DFT results

At the r²SCAN+rVV10 and r²SCAN level, PtSe₂O₅ [C2/c, no. 15] shows an electron Fröhlich coupling constant of 1.93, an electron polaron binding energy of 93 meV and an e⁻ polaron eff. mass of 2.5 m_e.